DFT results

## tetragonal Ta5Ti6NbAl12 (I4/mmm)
BEEF-vdW results
remark: doubtful: it includes the strain energy of another functional's geometry
E_mix (ref. TiNbAl2 and TaTiAl2, both P4/mmm): 0.991 meV per atom